| Compound | Symmetry | experiment | Functional | Remark | ΔEf [eV atom⁻¹] |
|---|---|---|---|---|---|
| ZnPbMg₂Te₄ | Cm | - | vdW-DF-cx | doubtful: this method may have relaxed the cell to another structure than the given one | -0.5 |
| Al₂Ga₄As₃Sb₃ | P3m1 | - | DFT (r2SCAN) | - | -0.3 |
| SnSiC₂ | R3m | - | OFR2 | doubtful: it includes the strain energy of another functional's geometry | 0.8 |
| Pt₃LaGe | P4mm | - | OFR2 | - | -1.0 |
| Ba₅Sb₂OSe | P4/mmm | - | WC | doubtful: it includes the strain energy of another functional's geometry | -1.6 |
| PtRuSr₈O₁₂ | R-3 | - | DFT (r2SCAN) | - | -2.6 |
| GaTeS | P21/c | - | DFT (PBEsol) | - | -0.4 |
| Pt₂Cr | I4/mmm | - | DFT-LDA | doubtful: it includes the strain energy of another functional's geometry | -0.3 |
| Cu₂PdSi | Amm2 | - | PET-OMat-S (machine-learned potential) | - | -0.2 |
| Fe₂SrSe₄ | I4/m | - | DFT (r2SCAN) | doubtful | -0.8 |
| ZnPtRhHf | I-4m2 | - | PET-OMat-S (machine-learned potential) | - | -0.9 |
| lead(II) oxide | P6₃mc | PbO (α, red, tetragonal, P4/nmm): formation enthalpy = -218.99 kJ/mol (298.15 K) | RPA@r2SCAN | - | -1.0 |
| NiCoRuV | Pmmm | - | PET-OMat-S (machine-learned potential) | - | -0.2 |
| Ga2BP2As | I-4m2 | - | DFT (r2SCAN) | - | -0.2 |
| HfWO₄ | P4/nbm | - | rMS-RPBEl | doubtful: it includes the strain energy of another functional's geometry | -2.1 |
| Pt₃Co | P4/nmm | - | DFT (r2SCAN) | doubtful | 0.0 |
| Mo6AgSe8 | R-3 | - | PET-OMat-S (machine-learned potential) | - | -0.5 |
| ZrP₁₂ | Fm-3m | - | DFT-LDA | - | 0.7 |
| HfGeSi₂O₈ | P3 | - | MACE-MPA-0 (machine-learned potential) | - | -2.8 |
| Mg2BeCd3Se6 | P3m1 | - | PET-MAD-S 1.6 (machine-learned potential) | - | -1.0 |
| Y6Ga3O2 | I4/mmm | - | SevenNet-l3i5 (machine-learned potential) | - | -1.4 |
| SnAg₂S₂Te | Imm2 | - | DFT (r2SCAN) | - | -0.3 |
| PtPd6Hg | P4/mmm | - | PET-OMat-S (machine-learned potential) | - | -0.1 |
| MgCd₂Se₃ | Immm | - | SCAN+rVV10 | - | -0.9 |
| Ti₇HfB₄N₄ | Cm | - | PET-OMat-S (machine-learned potential) | - | -1.3 |
| Ni₄Fe₃V₂ | C2/m | - | DFT (r2SCAN) | doubtful: it includes the strain energy of another functional's geometry | -0.1 |
| Sr₃As₂O₈ | R-3m | formation enthalpy = -3317.1 kJ/mol (298 K) | SevenNet-0 (machine-learned potential) | - | -2.3 |
| V₂PtGe₄ | R-3m | - | hybrid DFT (HSE06) | doubtful | -0.3 |
| Mg₆SSeTe₄ | P3m1 | - | MACE-MPA-0 (machine-learned potential) | - | -1.0 |
| ZnCdPb₂Se₄ | Pmmm | - | MACE-MPA-0 (machine-learned potential) | - | -0.4 |
| carbon dioxide | C2/m | - | DFT (PBEsol) | - | -0.9 |
| InMo₂C | P6₃/mmc | - | PET-OMat-S (machine-learned potential) | - | 0.0 |